{"compound": "Ni3PdZn4", "space_group": "R-3m, #166", "method": "r2SCAN meta-GGA", "palladium electric field gradient (V_zz) [×10²¹ V/m²]": -0.53, "η of the EFG at Pd": 0.00, "magnitude of the Pd quadrupole coupling constant [MHz]": 8.49, "highest zero-field quadrupole resonance frequency of the Pd nuclei [MHz]": 2.55}
{"compound": "Sr2AgSn3", "space_group": "Pmm2", "method": "r2SCAN meta-GGA", "silver electric field gradient (V_zz) [×10²¹ V/m²]": 11.4, "η of the EFG at Ag": 0.51}
{"compound": "Cs2MgGeTe4", "space_group": "I-42m", "method": "r2SCAN+rVV10", "cesium electric field gradient (V_zz) [×10²¹ V/m²]": 9.59, "η of the EFG at Cs": 0.36, "magnitude of the Cs quadrupole coupling constant [MHz]": 0.795, "highest zero-field quadrupole resonance frequency of the Cs nuclei [MHz]": 0.168, "magnesium electric field gradient (V_zz) [×10²¹ V/m²]": -0.77, "η of the EFG at Mg": 0.00}
{"compound": "Ca2Ni3Ge5", "space_group": "Ibam, #72", "method": "r2SCAN meta-GGA", "calcium electric field gradient (V_zz) [×10²¹ V/m²]": 0.65, "η of the EFG at Ca": 0.65, "magnitude of the Ca quadrupole coupling constant [MHz]": 0.638, "highest zero-field quadrupole resonance frequency of the Ca nuclei [MHz]": 0.131}
{"compound": "LaNi12", "space_group": "I4/mmm, #139", "method": "r2SCAN meta-GGA", "lanthanum electric field gradient (V_zz) [×10²¹ V/m²]": 1.17, "η of the EFG at La": 0.00, "magnitude of the La quadrupole coupling constant [MHz]": 5.84, "highest zero-field quadrupole resonance frequency of the La nuclei [MHz]": 1.25}
{"compound": "BaMg6In6", "space_group": "Immm", "method": "r2SCAN meta-GGA", "barium electric field gradient (V_zz) [×10²¹ V/m²]": -2.57, "η of the EFG at Ba": 0.43, "magnitude of the Ba quadrupole coupling constant [MHz]": 14.7, "highest zero-field quadrupole resonance frequency of the Ba nuclei [MHz]": 7.57}
{"compound": "Sc2Mg6Zr", "space_group": "P6/mmm, #191", "method": "r2SCAN meta-GGA", "scandium electric field gradient (V_zz) [×10²¹ V/m²]": -2.88, "η of the EFG at Sc": 0.00, "magnitude of the Sc quadrupole coupling constant [MHz]": 15.3, "highest zero-field quadrupole resonance frequency of the Sc nuclei [MHz]": 3.28, "magnesium electric field gradient (V_zz) [×10²¹ V/m²]": 1.12, "η of the EFG at Mg": 0.34}
{"compound": "Ga2TeS2", "space_group": "I41md", "method": "r2SCAN+rVV10", "gallium electric field gradient (V_zz) [×10²¹ V/m²]": -4.75, "η of the EFG at Ga": 0.60, "magnitude of the Ga quadrupole coupling constant [MHz]": 19.6, "highest zero-field quadrupole resonance frequency of the Ga nuclei [MHz]": 10.4, "tellurium electric field gradient (V_zz) [×10²¹ V/m²]": -54.4, "η of the EFG at Te": 0.41}
{"compound": "RaZr(AsO4)2", "space_group": "C2/m, #12", "method": "r2SCAN meta-GGA", "arsenic electric field gradient (V_zz) [×10²¹ V/m²]": -6.73, "η of the EFG at As": 0.01, "magnitude of the As quadrupole coupling constant [MHz]": 50.6, "highest zero-field quadrupole resonance frequency of the As nuclei [MHz]": 25.3}
{"compound": "YCuAg2", "space_group": "Cmcm, #63", "method": "r2SCAN meta-GGA", "yttrium electric field gradient (V_zz) [×10²¹ V/m²]": 4.43, "η of the EFG at Y": 0.34, "copper electric field gradient (V_zz) [×10²¹ V/m²]": 5.64, "η of the EFG at Cu": 0.23, "magnitude of the Cu quadrupole coupling constant [MHz]": 30.0, "highest zero-field quadrupole resonance frequency of the Cu nuclei [MHz]": 15.1}
{"compound": "Zn2MnBr6", "space_group": "Ibam, #72", "method": "r2SCAN+U+rVV10", "zinc electric field gradient (V_zz) [×10²¹ V/m²]": 1.79, "η of the EFG at Zn": 0.56, "magnitude of the Zn quadrupole coupling constant [MHz]": 5.27, "highest zero-field quadrupole resonance frequency of the Zn nuclei [MHz]": 1.50, "manganese electric field gradient (V_zz) [×10²¹ V/m²]": 3.02, "η of the EFG at Mn": 0.58}
{"compound": "ScRu4Sn3", "space_group": "I4/mmm, #139", "method": "r2SCAN meta-GGA", "scandium electric field gradient (V_zz) [×10²¹ V/m²]": -0.43, "η of the EFG at Sc": 0.00, "magnitude of the Sc quadrupole coupling constant [MHz]": 2.30, "highest zero-field quadrupole resonance frequency of the Sc nuclei [MHz]": 0.492, "ruthenium electric field gradient (V_zz) [×10²¹ V/m²]": 0.90, "η of the EFG at Ru": 0.07}
{"compound": "Rb2CeCu3F12", "space_group": "R-3m", "method": "r2SCAN+U", "rubidium electric field gradient (V_zz) [×10²¹ V/m²]": -1.07, "η of the EFG at Rb": 0.14, "magnitude of the Rb quadrupole coupling constant [MHz]": 3.44, "highest zero-field quadrupole resonance frequency of the Rb nuclei [MHz]": 1.72, "copper electric field gradient (V_zz) [×10²¹ V/m²]": -23.0, "η of the EFG at Cu": 0.13}
{"compound": "Na3TcCl7", "space_group": "Cm, #8", "method": "r2SCAN+rVV10", "technetium electric field gradient (V_zz) [×10²¹ V/m²]": 2.87, "η of the EFG at Tc": 0.05, "magnitude of the Tc quadrupole coupling constant [MHz]": 8.94, "highest zero-field quadrupole resonance frequency of the Tc nuclei [MHz]": 1.49}
{"compound": "Y6NiPd", "space_group": "Pmc2_1, #26", "method": "r2SCAN meta-GGA", "nickel electric field gradient (V_zz) [×10²¹ V/m²]": 6.47, "η of the EFG at Ni": 0.63, "magnitude of the Ni quadrupole coupling constant [MHz]": 25.4, "highest zero-field quadrupole resonance frequency of the Ni nuclei [MHz]": 13.5, "palladium electric field gradient (V_zz) [×10²¹ V/m²]": 14.7, "η of the EFG at Pd": 0.36}
{"compound": "Y3Ni2Ga9", "space_group": "Immm, #71", "method": "r2SCAN meta-GGA", "nickel electric field gradient (V_zz) [×10²¹ V/m²]": 1.03, "η of the EFG at Ni": 0.78, "magnitude of the Ni quadrupole coupling constant [MHz]": 4.02, "highest zero-field quadrupole resonance frequency of the Ni nuclei [MHz]": 2.20}